Computed values

Mg5Pd4Au (P4/mmm); r2SCAN meta-GGA; D(EF) with spin-orbit interaction 0.36 per eV per atom
AuRh2Sc3 (P4/mmm); r2SCAN meta-GGA; D(EF) with spin-orbit interaction 0.41 per eV per atom
Au2Ag (Cmcm); r2SCAN meta-GGA; D(EF) with spin-orbit interaction 0.26 per eV per atom
AuAsSe (P1); r2SCAN meta-GGA; D(EF) with spin-orbit interaction 0.22 per eV per atom